Computed values

Q: What does r2SCAN give for infinite-layer SrCuO2 [P4/mmm]?
A: The largest atomic moment is 0.46 μB, the magnetisation is 0.00 T and the lead of parallel spins over the best other order is -31 meV per magnetic atom.

Task: estimate the r2SCAN result for AgHgF4 [I4/mcm] (remark: the magnetic order is undecided).
Answer: largest atomic moment 0.57 μB, magnetisation 0.14 T and lead of parallel spins over the best other order -2 meV per magnetic atom